Computed values

monoclinic SbNO [Cc, No. 9], +1% equibiaxial strain in (001) / DFT-PBEsol (remark: without LO-TO splitting) / maximum zone-center phonon frequency (no LO-TO splitting): 844 1/cm
anti-CdI2-type W<sub>2</sub>C / DFT-PBEsol / DOS within ~0.2 eV of E<sub>F</sub>: 0.470 states/eV per atom / mean Fermi speed: 6.881 10⁵ m/s
trigonal HgCd<sub>2</sub>S<sub>2</sub>Te [P3m1, No. 156] / Stillinger-Weber (force field) (remark: without LO-TO splitting) / maximum zone-center phonon frequency (no LO-TO splitting): 356 1/cm
triclinic Cd<sub>3</sub>ZnMg<sub>2</sub>Se<sub>6</sub> [P1, No. 1] / DFT-PBEsol / mass per unit volume: 4.843 g/cm^3 / mean nearest-neighbour distance: 2.530 Å / lattice constant a: 6.877 Å / length of lattice vector b: 7.296 Å / cell length c: 7.297 Å / average distance between Zn and its 4 nearest neighbours: 2.453 Å